First-principles data

| formula | space group | system | experimental value | theory | remark | energy of formation [eV per atom] |
|---|---|---|---|---|---|---|
| Ba-Y-Ag compound BaY₂Ag₃ | P4/mmm | - | - | r2SCAN+rVV10 | doubtful: it includes the strain energy of another functional's geometry | -0.27 |
| lanthanum scandium palladium antimonide La₂ScPd₄Sb₃ | P4̄m2 | - | - | vdW-DF-cx | - | -0.94 |
| In4Al5Ga3P6As6 | P1 | - | - | LDA | doubtful: it includes the strain energy of another functional's geometry | -0.35 |
| yttrium gallium selenide Y₂Ga₂Se | R3̄m | - | - | SevenNet-0 (machine-learned potential) | - | -1.15 |
| magnesium yttrium palladium arsenide MgYPd₅As₂ | P4/mmm | - | - | PBEsol | - | -0.74 |
| Pb₂K₂Ge₂O₇ | P3̄ | - | - | PBEsol | - | -1.63 |
| palladium tin selenide PdSnSe₄ | C2/m | 2D sheet, 1 layer | - | SCAN+rVV10 | - | -0.26 |
| Hf-Zr-Fe-Bi compound Hf₃Zr₃FeBi₂ | P6̄2m | - | - | HSE06 | - | -0.23 |
| magnesium cadmium mercury telluride Mg₂Cd₅HgTe₈ | Cm | - | - | SevenNet-0+D3(BJ) (machine-learned potential) | - | -0.44 |
| La-Al compound La₃Al₄ | Immm | - | - | PET-MAD-S 1.6 (machine-learned potential) | doubtful: it relaxed to a cell whose proportions differ from the given one's by over 8% | -0.48 |
| Cu4PbGeS4Se2 | Cm | - | - | r2SCAN+rVV10 | - | -0.37 |
| W-Rh compound WRh₃ | Pm3̄m | - | - | HSE06 | doubtful: it includes the strain energy of another functional's geometry | -0.30 |
| manganese rhodium phosphide MnRhP | Pnma | - | - | rMS-RPBEl | doubtful: it includes the strain energy of another functional's geometry | -0.67 |
| Ru-Co compound Ru₂Co₃ | C2/m | - | - | r2SCAN | - | 0.19 |
| USeO₅ | P2₁/m | - | formation enthalpy -1522 kJ/mol (298.15 K) | r2SCAN+D4 | doubtful: it includes the strain energy of another functional's geometry | -2.24 |
| YSc2S3 | P-3m1 | - | - | BEEF-vdW | doubtful: it includes the strain energy of another functional's geometry | -1.94 |